First-principles data

We ran r2SCANh on HfOS (space group P213, cubic) and found that its enthalpy of formation is -2.84 eV/atom.
We ran r2SCAN+rVV10 on K2Si2S5 (space group C2/c) (remark: without LO-TO splitting) and found that its maximum zone-center phonon frequency (no LO-TO splitting) is 647 cm^-1.
When LaCu3Al2 (space group Cmmm) is calculated with r2SCAN, the enthalpy of formation is -0.40 eV/atom.
We ran r2SCAN on Li7Mg2 (space group P-31m, trigonal) and found that its shear modulus is 7 GPa and its Young's modulus of elasticity is 19 GPa.